When a surface Hf atom (bonded to 6 O, and to O of the adsorbate; 1.9 Å below the adsorbate-free surface's top heavy atom) beside the adsorbed product of the step O-Hf(C5H5)(NMe2)2* + O3 → O-Hf(C5H5)(NMe2)(NMeCH2-OOOH)* (earlier: HfCp(NMe2)3 binds at O-H and loses NMe2 as HNMe2) on (-111)-oriented monoclinic HfO2 after surface hydroxylation (2.3 × 10¹⁴ terminal and 2.3 × 10¹⁴ bridging OH groups/cm²) (coverage 0.76 × 10¹⁴ cm⁻²) is calculated with PBEsol ΔSCF on r2SCAN+rVV10 geometries (remark: its lab check passed, but had no case like this; its calibration, in a metal, may not carry over; the product may have lower forms; less sure for a transition metal in a compound), the Hf 4f7/2 XPS peak position on a binding-energy scale zeroed at the adsorbate-free surface's vacuum level and calibrated with one measured line is 21.05 eV.